First-principles data

TiN (titanium(III) nitride) (Fm-3m, #225), cleavage through a sheet of Fe on Ti sites in the (100) plane, 1 Fe per 4 primitive 2D cells (2.79 nm⁻²), neutral cell, cleavage plane between layers 2.12 Å apart, both faces expose Ti and N by RPBE on rescaled r²SCAN geometries (remark: not checked against measurements) => segregation energy per Fe atom from the bulk to the relaxed fracture surface (negative for an embrittler) -0.19 eV, relaxed (W_sep − W_sep,pure)/W_sep,pure -4.1 %, relaxed work of separation W_sep (both surfaces combined) 1.96 J m⁻²